First-principles data

AcAu4Zn6 [P-6m2], (10-10) surface; r2SCAN meta-GGA; surface energy 1.03 J/m2
GaSn2Bi [I-42d], (114) surface; r2SCAN+rVV10; surface energy 0.64 J/m2